Calculated properties

formula	space group	method	abs(CQ) for Ni [MHz]	max. NQR freq. (Ni) [MHz]	Vzz(Si) [×10²¹ V/m²]	ηQ(Si)
SrNiSi	P2_1/c	r²SCAN	8.83	4.63	-4.36	0.77